{"formula": "monoclinic ZrO2", "sg": "P21/c", "xc": "r²SCAN", "ΔE vs. fluorite phase [meV/atom]": -55.54}
{"formula": "anatase HfO2", "sg": "I41/amd", "xc": "revPBE", "remark": "doubtful: it includes the strain energy of another functional's geometry", "ΔE vs. fluorite phase [meV/atom]": -133.5}